Task: estimate the LDA result for Ga2Tl2S3Te (No. 156) (pressure: 1 GPa).
Answer: volume per atom 24.7 A^3/atom

Q: What does SCAN+rVV10 give for Te4As3PSe2 (No. 8)?
A: The hole conductivity effective mass (directional harmonic mean) is 0.266 m_e.

Q: What does r²SCAN give for RuIr2 (No. 71)?
A: The electrical resistivity at 300 K is 7.2 μΩ-cm.

Q: What does PBEsol give for AlFe6Ge (No. 123)?
A: The electronic density of states near the Fermi level (within about 0.2 eV) is 0.555 states/eV per atom, the spin polarization near the Fermi level is -54.30 %, the G_Hill is 79.24 GPa, the Young's modulus (Voigt–Reuss–Hill average) is 210.0 GPa, the elastic tensor component C11 is 245.1 GPa and the elastic tensor component C12 is 179.9 GPa.

Q: What does DD-PBE0 give for Zn2Cd2SnTe5 (No. 160)?
A: The computed minimum direct band gap is 1.317 eV.

Q: What does PBEsol give for K2Mg2PSb (P4mm)?
A: The lowest q = 0 optical phonon frequency ν_opt (minus sign if imaginary) is 85.00 cm⁻¹.

Q: What does EAM (force field) give for L12 PdNi3 (remark: without LO-TO splitting)?
A: The maximum zone-center phonon frequency (no LO-TO splitting) is 280 cm⁻¹.

Q: What does r²SCAN give for InRh3Mg2 (No. 65) (-1.5% [100] uniaxial strain)?
A: The volume per atom is 15.2 A^3/atom.

Task: estimate the HSE06 result for AgPdRhTa (No. 47).
Answer: computed band gap 0.00 eV

Q: What does r²SCAN+D3(BJ)-ATM give for Sr6Te3S2Se (C2) (remark: doubtful)?
A: The electron effective mass m* is 0.39 m_e.

Task: estimate the LDA (VWN) result for Ag5Pt (No. 187).
Answer: electronic density of states near the Fermi level (within about 0.2 eV) 0.336 states/eV per atom

Task: estimate the BLYP+D3 result for InSrP (No. 156).
Answer: volume per atom 29.2 A^3/atom

Q: What does r²SCAN+D3(BJ)-ATM give for PdCu (R-3m)?
A: The ρλ perpendicular to the c-axis is 7.226 10⁻¹⁶ Ω m² and the out-of-plane (c-axis) ρλ product is 11.84 10⁻¹⁶ Ω m².

Q: What does vdW-DF-cx give for HfZrTa2Se8 (C2/m) (remark: doubtful: it includes the strain energy of another functional's geometry)?
A: The E_mix (ref. HfTaSe4 and ZrTaSe4, both P-3m1) is -0.011 meV/atom.

Task: estimate the PBEsol result for Pb2Cd2P3Sb (No. 5).
Answer: E_f 0.13 eV/atom

Q: What does r²SCAN give for MnHfGe (No. 189)?
A: The E_f is -0.64 eV/atom.